First-principles data

DFT (PBEsol) predicts that fluorite-type CoSi2(111) (6.1 Å thick) has a density of states within about 0.2 eV of the Fermi level of 0.549 states/eV per atom.

r²SCAN+SOC predicts that the (101) surface of Th2Al (space group I4/mcm) (9.0 Å film) has a density of states within about 0.2 eV of the Fermi level of 1.103 states/eV per atom.

DFT (PBE) gives α-Sr2VO4(001) (6.3 Å thick) a density of states within about 0.2 eV of the Fermi level of 0.390 states/eV per atom, a spin polarisation near the Fermi level of 84.08 % and a largest spin moment on one atom of 0.558 μB.

RPBE gives a (110) film of LiRuGa2 (about 11 Å thick) a density of states within about 0.2 eV of the Fermi level of 0.481 states/eV per atom.